- AgSn(SO4)2 [R-3]: r²SCAN K0 45 GPa
- Cd6RhO8 [Fm-3m]: r²SCAN lightness in the CIE L*a*b* color space 50, CIE a* -1, b* (CIELAB color) -2, CIELAB chroma C* 2
- SrCu [P63/mmc]: r2SCAN+rVV10 electron occupation of the 3d subshell per copper atom 9.9, EF-referenced center of mass of the occupied Cu 3d partial DOS -3.05 eV
- Cs2AuNbS4 [Fddd]: r2SCAN+rVV10 first-neighbor distance r(Nb–S) 2.31 Å, first-neighbor distance r(Au–S) 2.50 Å, first-neighbor distance r(Cs–S) 3.51 Å